initially bare MgO(100), with O replaced by 2 F at 5.7 per nm², recoil ejection of F from the surface, T = 0 K, cell area A = 1.41 nm², outward recoil ⊥ surface, outermost F bound to 3 substrate Mg atoms | r²SCAN+rVV10 on r²SCAN geometries (remark: not checked against measurements) | vertical dissociation energy for removing a neutral fluorine atom at fixed geometry 7.71 eV
zinc oxide, vacancy-S pair (V_O–S_O), charge +1, spin 1/2, about Cs symmetry, nucleus: O with 4 Zn at 1.93 to 2.00 Å, 3.71 Å from the atom with the most spin, mean of 2 alike | DD-PBE0 on HSE06 geometries (remark: this charge is never the stable one) | a_iso(¹⁷O) -12.8 MHz | axial component of the ¹⁷O hyperfine tensor, (A∥ − A_iso)/2 -3.49 MHz | nuclear quadrupole coupling constant of ¹⁷O -0.87 MHz | Voronoi atomic spin population ρ 0.022 electrons